α-cristobalite SiO2(101) surface with 4.9 single silanol groups per nm², Te atom (in C3H9ClSbSiTe; bonded to Si and Sb) of the adsorbed product of the step O-SbCl2* + Te(SiMe3)2 → O-SbCl(Te(SiMe3))* + SiMe3Cl (earlier: SbCl3 binds at O-H and loses Cl as HCl), at a coverage of 0.61/nm² by r2SCAN ΔSCF on r2SCAN+rVV10 geometries (remark: its lab check passed, but had no case like this; its calibration, in a metal, may not carry over; the product may have lower forms; less sure, as electrons probably drifted into a level that the hole pulls down) → EB(Te 3d5/2) (adsorbate-free surface E_vac = 0, calibrated to one experimental line) 578.47 eV